| Compound | Space group | Method | Result |
|---|---|---|---|
| Na5WO6 | C2/m | r2SCAN meta-GGA | intraband plasma frequency 0.34 eV; root-mean-square Fermi velocity 0.45 ×10⁵ m/s; interconnect figure of merit ρλ 217 ×10⁻¹⁶ Ω m²; minimum plasma frequency 0.22 eV; max. plasma freq. 0.45 eV; figure of merit ρλ along the optimal transport axis 131 ×10⁻¹⁶ Ω m² |
| Y3Cu | Pnma | r2SCAN meta-GGA | magnetic moment per atom 0.16 μB/atom |
| RbK2In3F12 | R-3m | r2SCAN shifted to the HSE06 gap | E_onset (direct absorption, α = 1/μm) 6.86 eV; calculated onset energy in excess of the band gap Eg 0.14 eV; E_onset (direct absorption, α = 10/μm) 7.75 eV; α_direct at λ = 589 nm 0.00 per μm; ideal solar conversion efficiency of a 0.5 micron thick PV cell without phonon-assisted absorption 0.0 % |
| ZrFeCo2 | R-3m | r2SCAN meta-GGA | elastic stiffness constant C11 225 GPa; elastic stiffness constant C12 120 GPa; elastic stiffness constant C13 101 GPa; elastic stiffness constant C33 297 GPa; elastic stiffness constant C44 61.5 GPa; elastic stiffness constant C14 10.7 GPa |